Formula  Symmetry  Theory  Formation energy [eV/atom]
trigonal HgPbSSe  #156  rev-vdW-DF2  -0.24